At the TM level, AuCu2Al (space group P21/m, no. 11) shows a density of states within about 0.2 eV of the Fermi level of 0.275 states/eV per atom. At the RPA@r2SCAN level, VNi5 (space group C2/m, no. 12) shows an energy of formation of -0.13 eV per atom.